Simulation summary

When a Zn atom (bonded to 4 O at 1.97 to 2.05 Å; 6.0 Å into the amorphous InGaZnO4 from the interface) in a stack of amorphous SiO2 film on amorphous InGaZnO4 is calculated with HSE (remark: one small model of the interface), the q_IAO(Zn) in the ground state is 1.50 e.
When a Zn atom (bonded to 3 O at 1.84 to 2.07 Å and 1 N at 1.92 Å; bonded to the added N; 1.9 Å into the amorphous In3GaZn2O8 from the interface) at N on O's site with added H (charge +3; spin moment 1 μB; 1.8 Å into the amorphous In3GaZn2O8 from the interface) in a stack of amorphous HfO2 on amorphous In3GaZn2O8 is calculated with HSE (remark: one small model of the interface; includes a wider rearrangement of the stack; atoms move off their sites; a lower structure may be missing), the q_IAO(Zn) in the ground state is 1.51 e.
When a Zn atom (bonded to 4 O at 1.92 to 2.06 Å; 1.7 Å into the amorphous InGa3Zn2O8 from the interface) in a stack of amorphous Al2O3 film on amorphous InGa3Zn2O8 is calculated with HSE (remark: one small model of the interface), the q_IAO(Zn) in the ground state is 1.52 e.